Computed values

r²SCAN gives PaMoO₅ (C2/c, #15) a ρ of 6.98 g/cm^3, an energy relative to competing phases of 57 meV/atom and a cohesive energy of 6.67 eV atom⁻¹.

r2SCAN+rVV10 gives NiAlGe (F4̄3m, #216) a ρ of 6.06 g/cm^3, an energy relative to competing phases of 23 meV/atom, a cohesive energy of 4.66 eV atom⁻¹ and an electronic density of states at the Fermi level N(EF) of 0.33 per eV per atom.

r²SCAN gives RbLaSiS₄ (Pnma, #62) a ρ of 3.31 g/cm^3, an energy relative to competing phases of -54 meV/atom and a cohesive energy of 4.74 eV atom⁻¹. In the lab, RbLaSiS4 (orthorhombic) shows a density of 3.358 g/cm³ (single crystal, X-ray density).

r²SCAN predicts that Sr8Mn2FeN8 (C2/m) has a ρ of 4.52 g/cm^3, an energy relative to competing phases of -1 meV/atom, a cohesive energy of 4.20 eV atom⁻¹ and an electronic density of states at the Fermi level N(EF) of 0.21 per eV per atom.

r²SCAN predicts that skutterudite Rh₂Ge₃S₃ has a ρ of 6.00 g/cm^3, an energy relative to competing phases of -84 meV/atom and a cohesive energy of 4.54 eV atom⁻¹. Experiment gives RhGe1.5S1.5 (alloy, skutterudite-type) a density of 6.09 g/cm³ (298 K, X-ray diffraction).

r2SCAN+rVV10 predicts that Ag₃PTe₄ (I4̄2m, #121) (nonmagnetic calculation) has a ρ of 5.97 g/cm^3 and a cohesive energy of 2.82 eV atom⁻¹.

r2SCAN+U gives Y₇InCr₈Te₈O₄₈ (P1̄, #2) a ρ of 5.57 g/cm^3 and an energy relative to competing phases of 3 meV/atom.

r²SCAN gives Mn₄Fe₃In₂ (P1̄, #2) a ρ of 7.45 g/cm^3, an energy relative to competing phases of 117 meV/atom, a cohesive energy of 3.43 eV atom⁻¹ and an electronic density of states at the Fermi level N(EF) of 0.51 per eV per atom.

r²SCAN predicts that Cu₂ZnSiSeS₃ (Cm, #8) has a ρ of 4.40 g/cm^3, an energy relative to competing phases of 10 meV/atom and a cohesive energy of 3.78 eV atom⁻¹.

r2SCAN+rVV10 predicts that Dy₃Au₄Zn₂ (Amm2, #38) has a ρ of 12.81 g/cm^3, an energy relative to competing phases of 11 meV/atom and an electronic density of states at the Fermi level N(EF) of 0.56 per eV per atom.

r²SCAN predicts that ordered In₂Se₂.₅S₀.₅ (P1, #1) has a ρ of 4.97 g/cm^3, an energy relative to competing phases of 15 meV/atom and a cohesive energy of 3.21 eV atom⁻¹.

r²SCAN predicts that ordered ScMg₀.₅Hg₀.₅ (Fm3̄m, #225) has a ρ of 5.99 g/cm^3, an energy relative to competing phases of 58 meV/atom, a cohesive energy of 2.83 eV atom⁻¹ and an electronic density of states at the Fermi level N(EF) of 0.71 per eV per atom.

r2SCAN+rVV10 predicts that MgGe2B2O8 (P-1) has a ρ of 4.35 g/cm^3, an energy relative to competing phases of 185 meV/atom and a cohesive energy of 5.67 eV atom⁻¹.

r²SCAN predicts that cubic BaSnO₃ has a ρ of 7.16 g/cm^3, an energy relative to competing phases of -36 meV/atom and a cohesive energy of 5.23 eV atom⁻¹. Experiment gives BaSnO3 (Pm-3m) a density of 7.232 g/cm³ (perovskite type, X-ray cell volume).

r²SCAN gives MnGaGe (P4/nmm, #129) a ρ of 6.73 g/cm^3, an energy relative to competing phases of 38 meV/atom, a cohesive energy of 3.43 eV atom⁻¹ and an electronic density of states at the Fermi level N(EF) of 0.43 per eV per atom.

r²SCAN gives Hg2Cd (I4/mmm) a ρ of 11.92 g/cm^3, an energy relative to competing phases of 8 meV/atom, a cohesive energy of 0.66 eV atom⁻¹ and an electronic density of states at the Fermi level N(EF) of 0.28 per eV per atom.

r²SCAN gives YGeO (P2₁/m, #11) a ρ of 5.37 g/cm^3, an energy relative to competing phases of 83 meV/atom, a cohesive energy of 5.91 eV atom⁻¹ and an electronic density of states at the Fermi level N(EF) of 0.21 per eV per atom.

r²SCAN predicts that Ca₅Si₂N₆ (C2/c, #15) has a ρ of 3.07 g/cm^3, an energy relative to competing phases of -31 meV/atom and a cohesive energy of 5.08 eV atom⁻¹.

r²SCAN gives AlB2-type YB₂ a ρ of 5.04 g/cm^3, a cohesive energy of 6.13 eV atom⁻¹ and an electronic density of states at the Fermi level N(EF) of 0.285 per eV per atom. In experiments on YB2 (P6/mmm), the density is 5.07 g/cm³ (AlB2 type, calculated from lattice constants, X-ray density).

r2SCAN+rVV10 gives RbScS2 (R-3m) a ρ of 3.37 g/cm^3, an energy relative to competing phases of -60 meV/atom and a cohesive energy of 4.82 eV atom⁻¹.

r2SCAN+rVV10 predicts that ordered LiTe₀.₅S₁.₅ (P2₁/c, #14) has a ρ of 3.28 g/cm^3, an energy relative to competing phases of -53 meV/atom and a cohesive energy of 3.30 eV atom⁻¹.

r²SCAN gives Ba₂BeN₂ (I4/mmm, #139) a ρ of 5.06 g/cm^3, an energy relative to competing phases of 30 meV/atom and a cohesive energy of 4.35 eV atom⁻¹.

r²SCAN gives PrPdSnH₂ (P6₃/mmc, #194) a ρ of 7.86 g/cm^3, an energy relative to competing phases of 20 meV/atom and an electronic density of states at the Fermi level N(EF) of 0.24 per eV per atom.

r2SCAN+U predicts that LaBi₃Ni₄O₁₂ (P1, #1) has a ρ of 8.38 g/cm^3 and an energy relative to competing phases of 36 meV/atom.

r²SCAN gives TbB₁₂ (Fm3̄m, #225) a ρ of 4.55 g/cm^3, an energy relative to competing phases of -10 meV/atom and an electronic density of states at the Fermi level N(EF) of 0.07 per eV per atom. In the lab, it shows a density of 4.538 g/cm³ (UB12 type).

r2SCAN+rVV10 predicts that ZnAlAsS (R3m) has a ρ of 3.93 g/cm^3, an energy relative to competing phases of 4 meV/atom and a cohesive energy of 3.68 eV atom⁻¹.

r²SCAN gives Ho₃Pt₂Ga₉ (Immm, #71) a ρ of 9.95 g/cm^3, an energy relative to competing phases of 15 meV/atom and an electronic density of states at the Fermi level N(EF) of 0.27 per eV per atom.

r²SCAN gives GdFeNi₄ (P6̄m2, #187) a ρ of 9.02 g/cm^3, an energy relative to competing phases of 41 meV/atom, a cohesive energy of 4.76 eV atom⁻¹ and an electronic density of states at the Fermi level N(EF) of 0.72 per eV per atom.

r²SCAN predicts that CaRu2B2O (I4/mmm) has a ρ of 6.37 g/cm^3, a cohesive energy of 5.93 eV atom⁻¹ and an electronic density of states at the Fermi level N(EF) of 0.37 per eV per atom.

r²SCAN predicts that cubic perovskite SrMoO₃ has a ρ of 6.07 g/cm^3, a cohesive energy of 5.83 eV atom⁻¹ and an electronic density of states at the Fermi level N(EF) of 0.281 per eV per atom. Experimentally, it has a density of 6.127 g/cm³ (cubic perovskite, theoretical density).

r²SCAN predicts that Pb₂CdRuO₆ (C2/m, #12) has a ρ of 8.91 g/cm^3, an energy relative to competing phases of 49 meV/atom, a cohesive energy of 4.17 eV atom⁻¹ and an electronic density of states at the Fermi level N(EF) of 0.20 per eV per atom.

r²SCAN predicts that FeB₂ (Pmmn, #59) has a ρ of 5.65 g/cm^3, an energy relative to competing phases of 65 meV/atom, a cohesive energy of 5.79 eV atom⁻¹ and an electronic density of states at the Fermi level N(EF) of 0.18 per eV per atom.